First-principles data

crystal	space group	theory	result
Ba₂Sr₂BeO₅	Cmcm, no. 63	DFT (r2SCAN)	volume 17.1 Å³/atom
LaRhB	P2₁/c, no. 14	DFT (r2SCAN)	net magnetic moment 0.00 μB/atom